Simulation summary

In experiments on SnTe3O8 (Ia-3), the density is 6.02 g/cm³ (cubic, calculated from lattice parameter, X-ray density). r²SCAN gives cubic SnTe<sub>3</sub>O<sub>8</sub> (space group Ia-3, #206) a theoretical density of 5.86 g/cm^3, a formation energy with respect to competing phases of -17 meV atom⁻¹ and a cohesive energy (E<sub>coh</sub>) of 4.01 eV per atom.
r²SCANh predicts that trigonal Ca<sub>2</sub>H<sub>2</sub>Te (space group P-3m1, #164) has a formation energy from the elements of -1.10 eV per atom.
r²SCAN gives the (001) tetragonal AlFe surface (space group P4/mmm, #123) a surface energy of 2.54 J/m^2.
r²SCAN gives Sc2Ta2C3N (space group I4/mmm) an average interband ε<sub>2</sub> from 800 to 2500 nm of 6.9, a spectrally averaged (700–1350 nm) volume-normalised absorption of a small nanosphere in water of 11.5 μm² per μm³ and a spectrally averaged (400–700 nm) volume-normalised absorption of a small nanosphere in water of 11.2 μm² per μm³.
r²SCAN gives orthorhombic BeReYB<sub>3</sub> (space group Pbam, #55) a formation energy from the elements of -0.52 eV per atom.
r²SCAN+U predicts that orthorhombic CuLuO<sub>3</sub> (space group Pnma, #62) has a theoretical density of 8.76 g/cm^3 and a formation energy with respect to competing phases of 72 meV atom⁻¹.
r²SCAN predicts that MnCu7 (space group C2/m) has a theoretical density of 8.76 g/cm^3, a formation energy with respect to competing phases of 12 meV atom⁻¹, a cohesive energy (E<sub>coh</sub>) of 3.82 eV per atom and a total DOS at the Fermi energy of 0.34 per eV per atom.
a photodiode's simulation (drift-diffusion from r²SCAN and HSE06, with an input set by hand) predicts that In2Al3BiSb4 (space group R3m, no. 160) (wavelength: 980, thickness: 1000, diameter: 20, bias: 1, gap: HSE06, bands: hse06, electron mobility: 3200, hole mobility: 50) (remark: with an input set by hand) has a PD bandwidth of 9.72 GHz, a quantum efficiency η at λ = 980 nm of 86 %, a bandwidth-efficiency product of 8.38 GHz and a J<sub>sat</sub> of 1086.2 A/cm².
PBEsol, Reuss's bound at 300 K gives cubic Zn<sub>9</sub>Co<sub>4</sub> (space group I-43m, #217) a PBEsol Reuss bulk modulus K<sub>R</sub> at 300 K of 114.5 GPa.
r²SCAN+U predicts that monoclinic V<sub>2</sub>GaKO<sub>7</sub> (space group P2<sub>1</sub>, #4) has a total magnetic moment per atom of 0.00 μB/atom.
r²SCAN+rVV10 gives tetragonal ZnCdSiTe<sub>4</sub> (space group I-4, #82) a theoretical density of 5.34 g/cm^3 and a cohesive energy (E<sub>coh</sub>) of 2.87 eV per atom.
r²SCANh gives monoclinic OsCoRe<sub>3</sub> (space group P2<sub>1</sub>/m, #11) (remark: the magnetic order is undecided) a highest magnetic moment on any atom of 1.56 Bohr magnetons, a magnetisation μ<sub>0M</sub> of 0.20 T and an energetic preference for ferromagnetism over the lowest-lying alternative ordering of 3 meV per magnetic atom.
Boltzmann equation in r²SCAN+U gives trigonal Ti<sub>4</sub>Ni<sub>15</sub>O<sub>24</sub> (space group P-3m1, #164) (remark: without scattering by spins) a κ<sub>L</sub>,max/κ<sub>L</sub>,min at 300 K from the r²SCAN+U phonon BTE of 1.08, a lattice thermal conductivity along the least conductive direction at 300 K (BTE, r2SCAN+U) of 14.69 W m⁻¹ K⁻¹ and an average lattice thermal conductivity at 300 K from the Boltzmann transport equation with r2SCAN+U of 15.43 W m⁻¹ K⁻¹.
HSE06, intrinsic part, bands filled at 300 K predicts that Ag2Sn2Te3 (space group P21/c) has a σ<sub>SH</sub> (HSE06) of 7 ħ/e S/cm and a collinear spin Hall conductivity from HSE06 with spins parallel to the spin current of 9 ħ/e S/cm.
r²SCAN gives hexagonal Hf<sub>2</sub>B<sub>2</sub>N (space group P-6m2, #187) a total magnetic moment per atom of 0.00 μB/atom.
PBEsol gives rhombohedral Y<sub>4</sub>CON<sub>2</sub> (space group R-3m, #166) a total magnetic moment per atom of 0.00 μB/atom.
r²SCAN predicts that orthorhombic AlTi<sub>2</sub>Ge<sub>3</sub> (space group Amm2, #38) has a shear modulus G of 88 GPa and a Young's modulus E of 213 GPa.
r²SCAN gives tetragonal Sn<sub>4</sub>Ca<sub>4</sub>Te<sub>7</sub>Se (space group P4mm, #99) a total magnetic moment per atom of 0.00 μB/atom.
the Boltzmann equation for a metal (r²SCAN, scaled by Ziman's formula, with PBEsol's spin-orbit correction) predicts that orthorhombic Y<sub>4</sub>Sb<sub>3</sub>Te<sub>5</sub> (space group Pmm2, #25) has a r2SCAN Ziman electron-phonon resistivity at 77 K, SOC-corrected where applicable of 4.44 uOhm cm.
an independent-particle absorption spectrum (r²SCAN, shifted to HSE06's gap) gives orthorhombic NaB<sub>3</sub>Se<sub>5</sub> (space group Pna2<sub>1</sub>, #33) (gap: HSE06, wavelength: 589, thickness: 500) a calculated absorption onset offset E<sub>onset</sub> − E<sub>g</sub> of 0.10 eV, a n(589 nm) of 2.40 and a birefringence at a wavelength of 589 nm of 0.249.
r²SCAN+rVV10 gives trigonal ScAgP<sub>2</sub>S<sub>6</sub> (space group P-31c, #163) a theoretical density of 3.18 g/cm^3, a formation energy with respect to competing phases of -38 meV atom⁻¹ and a cohesive energy (E<sub>coh</sub>) of 4.08 eV per atom.
r²SCAN+U predicts that monoclinic VMg<sub>3</sub>O<sub>4</sub> (space group P2/c, #13) has a calculated E<sub>g</sub> (direct) of 2.68 eV.
PBEsol, for the best-conducting or the mean polarisation gives TaNb2N4 (space group I4/mmm) (wavelength: 633, thickness: 10) (remark: above a zero of ε1 at 2.30 eV that is too damped to count) a lowest plasmon energy (best-conducting or mean polarization) of 14.90 eV.
r²SCAN predicts that the (010) facet of parsonsite (Pb<sub>2</sub>UO<sub>10</sub>P<sub>2</sub>) has a surface energy of 0.35 J/m^2.
r²SCAN+rVV10 predicts that zinc blende SnGe has a theoretical density of 5.59 g/cm^3, a formation energy with respect to competing phases of 29 meV atom⁻¹, a cohesive energy (E<sub>coh</sub>) of 3.73 eV per atom and a total DOS at the Fermi energy of 0.00 per eV per atom.
r²SCAN gives cubic Al<sub>4</sub>Ga<sub>4</sub>Cu<sub>3</sub>Ni (space group P-43m, #215) a principal plasma energy ratio ħω_p,mid/ħω_p,max of 1, a total solar absorptance of a smooth, flat surface of 26 %, a visible light transmittance of a film 10 nm thick of 44 %, a plasmonic figure of merit −ε′/ε″ at 633 nm of 0.77, a spectral reflectance at 633 nm of 56 % and a reflectance difference between polarizations at 633 nm of 0 points.
r²SCAN gives Zr2CN (space group C2/m) a color coordinate difference a* − b* of 16.
r²SCAN predicts that the (201) orthorhombic AlGaHgGeAs<sub>4</sub> surface (space group P222, #16) has a surface energy of 0.65 J/m^2.
r²SCAN predicts that monoclinic VGaO<sub>4</sub> (space group P2/c, #13) has a bulk modulus B of 14 GPa.
r²SCAN predicts that hexagonal Zn<sub>2</sub>PtCa<sub>2</sub>P<sub>3</sub> (space group P6<sub>3</sub>/mmc, #194) has an intermediate plasma frequency ω<sub>p</sub> normalized to the smallest ω<sub>p</sub> of 13.5.
r²SCAN predicts that the (011) surface of K5Te (space group Pmmn) has an E<sub>vac</sub> − E<sub>F</sub> of 2.21 eV.
r²SCAN, from the Fermi surface predicts that alpha-MoB has an average plasma frequency ω<sub>p</sub> of 5.56 eV.